Q: What does rev-vdW-DF2 give for CH3CH2OH* → CH2CH2OH* + H* on Mo(110) precovered with 2.9 (CH3)3CN/nm² (1.75 nm² cell)?
A: The C-H distance in the transition state (breaking bond) is 1.49 Å, the magnitude of the transition state's imaginary frequency (rigid slab) is 1106 cm-1, the net Bader charge on the adsorbate in the transition state is -0.40 e and the zero-point correction to the forward barrier is -0.15 eV.

Task: estimate the rev-vdW-DF2 result for the reaction Ru(Me-amd)(CO)2* → Ru(CO)2* + Me-amd* on Al/Ru-terminated RuAl(110) (Me-amd: N,N'-dimethylacetamidinate) (remark: this method missed its lab check; only an estimate, as no saddle converged).
Answer: activation barrier from the adsorbed reactant 0.79 eV

Q: What does LAK on r²SCAN geometries give for an H atom (neighbours Zn at 1.87 Å (which has 3 O), In at 2.00 Å (5 O); nearest O at 2.38 and 2.55 Å) at an O vacancy with one H 2.1 Å away (charge -1; as H on metal; the missing O was bonded to 2 In and 2 Zn; the metals nearest to the vacant site are In at 1.4 Å, Zn at 2.2 Å, Zn at 2.6 Å, Zn at 2.7 Å and In at 2.7 Å) in amorphous In-Ga-Zn-O (In:Ga:Zn = 5:1:6) (remark: such values missed their lab check, which had only other elements; a learned potential made the glass; the structure isn't a minimum in HSE06; it may ionize in a larger cell; metals trap two of the electrons, and in HSE06 such forms are almost never as stable as charge +1)?
A: The quadrupole coupling C_Q of ²H is 0.040 MHz and the field-gradient asymmetry η is 0.11.

Q: What does rev-vdW-DF2 give for a single Ru adatom on 4H-SiC(0001), with one H on each top Si atom (including any reaction with the surface) (remark: the same calculation in r2SCAN+rVV10 missed its lab check; it reacts with the surface, and a lower structure may well be missing)?
A: The binding energy against the free atom (positive if bound) is 4.16 eV.